{"compound": "rhombohedral Ce₂O₆PbSn", "space_group": "R3", "system": "+1% (0001) biaxial strain", "method": "PET-OMat-S (machine-learned potential)", "remark": "doubtful", "volume per atom [Å³/atom]": 18}